At the r2SCAN level, Nb5Ge3 [I4/mcm] shows a cell volume per atom of 16.7 Å³ per atom.